Calculated properties

Si at the (11-23)[1-100] symmetric tilt grain boundary in hcp Ru (substituting for Ru 1.2 Å from the boundary plane, one solute atom per 0.83 nm²) was studied in r2SCAN (remark: this method missed its lab check), where its segregation energy relative to a substitutional site in bulk Ru (negative = favorable segregation) equals -1.00 eV.